First-principles data

Formula	Symmetry	System	Functional	ΔE_RPA (top − best non-top site) for H adsorption [eV]	ΔE_RPA(top − best non-top site) for CO [eV]
(0 0 1) orthorhombic intermetallic RuPdGa₂ surface	Pmma, No. 51	sites: 2	the study of adsorption in the RPA (on RPBE's orbitals and structures)	0.17	-0.25
NiB	Cmcm	(010) surface, sites: 2	the study of adsorption in the RPA (on RPBE's orbitals and structures)	-0.37	-0.80